Simulation summary

reaction ZrCl(NH2)(g) + e⁻ → ZrCl⁻(g) + NH2(g) by ωB97M-V//ωB97X-D3(BJ) (remark: not checked against measurements; a ground state's spin is unsure) => 0 K thermochemical limit for the reaction 3.33 eV
the gas-phase dissociative ionization e⁻ + CFBrI2 → CBrI2⁺ + F + 2 e⁻ by PBE0-D3(BJ)//ωB97X-D3(BJ) => 0 K thermochemical limit for the reaction 11.73 eV
loss of Cl⁻ from SnCl2Br on gas-phase electron attachment to leave neutral SnClBr by ωB97M-V//ωB97X-D3(BJ) (remark: not checked against measurements) => 0 K thermochemical limit for the reaction -1.68 eV
gas-phase dissociative ionization e⁻ + GeF4(PMe3) → GeF4 + PMe3⁺ + 2 e⁻ by B2GP-PLYP-D3(BJ)//ωB97X-D3(BJ) (remark: not checked against measurements) => 0 K thermochemical limit for the reaction 8.56 eV
gas-phase dissociative ionization e⁻ + TiCp2 → TiCp⁺ + Cp + 2 e⁻ by B2GP-PLYP-D3(BJ)//ωB97X-D3(BJ) (remark: not checked against measurements) => 0 K thermochemical limit for the reaction 10.42 eV
the gas-phase ion-pair formation e⁻ + Ba(OH) → Ba⁺ + OH⁻ + e⁻ by r2SCAN-D4//ωB97X-D3(BJ) (remark: not checked against measurements) => 0 K thermochemical limit for the reaction 8.10 eV
gas-phase dissociative ionization e⁻ + GeHMe2Cl → GeMe2Cl + H⁺ + 2 e⁻ by PBE0-D3(BJ)//ωB97X-D3(BJ) (remark: not checked against measurements) => 0 K thermochemical limit for the reaction 17.03 eV
the gas-phase dissociative ionization e⁻ + Ru(CO)3(tBu-dad) → Ru(CO)2(tBu-dad)⁺ + CO + 2 e⁻, tBu-dad: 1,4-di-tert-butyl-1,4-diazabutadiene by B2GP-PLYP-D3(BJ)//ωB97X-D3(BJ) (remark: not checked against measurements; spin-contaminated) => 0 K thermochemical limit for the reaction 7.28 eV
gas-phase ion-pair formation e⁻ + TiCpH2 → TiH2⁺ (rearranged) + Cp⁻ + e⁻ by PBE0-D3(BJ)//ωB97X-D3(BJ) (remark: not checked against measurements) => 0 K thermochemical limit for the reaction 9.16 eV
the gas-phase dissociative ionization e⁻ + Cu(N2) → Cu + N2⁺ + 2 e⁻ by PBE0-D3(BJ)//ωB97X-D3(BJ) (remark: not checked against measurements) => 0 K thermochemical limit for the reaction 15.75 eV
VO(OH)⁺ + OH + 2e⁻ channel in electron ionization of gas-phase VO(OH)2 by r2SCAN-D4//ωB97X-D3(BJ) (remark: not checked against measurements; an electronic state is unsure) => 0 K thermochemical limit for the reaction 12.85 eV
gas-phase dissociative ionization e⁻ + ZnMe(SiH3) → ZnMe⁺ + SiH3 + 2 e⁻ by PBE0-D3(BJ)//ωB97X-D3(BJ) (remark: not checked against measurements) => 0 K thermochemical limit for the reaction 10.19 eV
gas-phase dissociative ionization e⁻ + phenol → OPh⁺ + H + 2 e⁻ by B2GP-PLYP-D3(BJ)//ωB97X-D3(BJ) (remark: this method's mean absolute error is over its lab check's limit) => 0 K thermochemical limit for the reaction 12.16 eV
gas-phase dissociative ionization e⁻ + ZnEt2(PMe3) → ZnEt(PMe3) + C2H5⁺ + 2 e⁻ by ωB97M-V//ωB97X-D3(BJ) (remark: not checked against measurements) => 0 K thermochemical limit for the reaction 10.86 eV
gas-phase dissociative ionization e⁻ + SnMe(NMe2) → Sn(NMe2) + CH3⁺ + 2 e⁻ by PBE0-D3(BJ)//ωB97X-D3(BJ) (remark: not checked against measurements) => 0 K thermochemical limit for the reaction 12.37 eV
InF(NH2)⁻ + F dissociation channel of electron attachment to an isolated InF2(NH2) molecule by ωB97M-V//ωB97X-D3(BJ) (remark: not checked against measurements) => 0 K thermochemical limit for the reaction 2.24 eV
reaction SiCl2(OH)(g) + e⁻ → SiCl2⁻(g) + OH(g) by PBE0-D3(BJ)//ωB97X-D3(BJ) (remark: not checked against measurements) => 0 K thermochemical limit for the reaction 2.29 eV
the gas-phase ion-pair formation e⁻ + SiMe2(NiPr2) → SiMe(NiPr2)⁺ + CH3⁻ + e⁻ by ωB97M-V//ωB97X-D3(BJ) (remark: not checked against measurements) => 0 K thermochemical limit for the reaction 9.17 eV
gas-phase dissociative electron attachment e⁻ + TiCp(OMe) → TiCp + OCH3⁻ by PBE0-D3(BJ)//ωB97X-D3(BJ) (remark: not checked against measurements; a ground state's spin is unsure) => 0 K thermochemical limit for the reaction 3.46 eV
gas-phase dissociative electron attachment e⁻ + MgCl(OEt) → MgCl⁻ + OEt by ωB97M-V//ωB97X-D3(BJ) (remark: not checked against measurements; a structure keeps a stray imaginary mode) => 0 K thermochemical limit for the reaction 2.39 eV
gas-phase dissociative electron attachment e⁻ + HfCl2(OiPr) → HfCl2⁻ + OiPr by ωB97M-V//ωB97X-D3(BJ) (remark: not checked against measurements) => 0 K thermochemical limit for the reaction 3.93 eV
dissociative electron ionisation of an isolated SiCl3(NCO) molecule into SiCl2(NCO)⁺, atomic chlorine and 2 outgoing electrons by PBE0-D3(BJ)//ωB97X-D3(BJ) (remark: not checked against measurements) => 0 K thermochemical limit for the reaction 12.36 eV
the gas-phase ion-pair formation e⁻ + SiF2ClBr → SiF2Cl⁺ + Br⁻ + e⁻ by B2GP-PLYP-D3(BJ)//ωB97X-D3(BJ) (remark: not checked against measurements) => 0 K thermochemical limit for the reaction 9.39 eV
gas-phase dissociative ionization e⁻ + WO(OMe) → WO + OCH3⁺ (rearranged) + 2 e⁻ by PBE0-D3(BJ)//ωB97X-D3(BJ) (remark: not checked against measurements; a ground state's spin is unsure) => 0 K thermochemical limit for the reaction 11.86 eV